## CoNiGa₂ (Cmcm)
r2SCAN meta-GGA results
wavelength (dip in reflectance): 600 nm
reflectance (dip in reflectance): 41 %

## α-Zn₃(PO₄)₂
HSE06 hybrid DFT results
calculated least direct gap: 5.58 eV
calculated band gap with spin-orbit coupling: 5.58 eV